Computed values

crystal, space group, case, theory, remark, result
CuGeNO, Pmc21, -, PBEsol, -, effective mass of electrons 0.54 mₑ
hcp Ag, -, +1.5% [112̄0]/[0001] shear strain, mBEEF, -, average DOS within approximately ±0.2 eV of the Fermi level 0.271 states/eV per atom; average Fermi velocity 14.08 10⁵ m/s; E(ε) − E(0) 0.148 meV atom⁻¹; shear stress component 0.271 GPa
TaZnBi, I4/mmm, -, LDA, without LO-TO splitting, maximum zone-center phonon frequency (no LO-TO splitting) 197 cm^-1
SnSi₃Ge₂N₈, "Pm, No. 6", -, r²SCAN+D3(BJ)-ATM, -, reciprocal of the direction-averaged inverse hole effective mass 1.391 mₑ
In₃AlPAs₃, "R3m, No. 160", uniaxial strain ε = +3% along [11̄00], HSE06, -, wavenumber of the lowest-lying optical phonon at the Brillouin zone centre (negative if imaginary) 39.58 cm^-1
Ba₂Sb, "Fm3̄m, No. 225", -, HISS+SOC, -, computed electronic band gap 0.00 eV
ErHBr₂, "P6₃/mmc, No. 194", -, rVV10, -, average DOS within approximately ±0.2 eV of the Fermi level 1.446 states/eV per atom; spin polarisation of the electronic states near the Fermi level -91.86 %; largest local spin magnetic moment μ_spin 2.779 μB
Ta₄VC₂N₃, "P3m1, No. 156", -, mBEEF, -, computed electronic band gap 0.00 eV
HfTiN2Br2, P2/m, -, LDA, -, reciprocal of the direction-averaged inverse hole effective mass 1.274 mₑ
ordered Sn₀.₁Ge₀.₉, "I4̄m2, No. 119", -, MACE-MPA-0 (machine-learned potential), -, wavenumber of the lowest-lying optical phonon at the Brillouin zone centre (negative if imaginary) 51.60 cm^-1
Li₂InAlSe₄, "I4̄, No. 82", -, HSE06, -, computed electronic band gap 3.21 eV
ordered Cd₀.₇₅Hg₀.₂₅S, "R3m, No. 160", -, r2SCAN, -, wavenumber of the lowest-lying optical phonon at the Brillouin zone centre (negative if imaginary) 23.39 cm^-1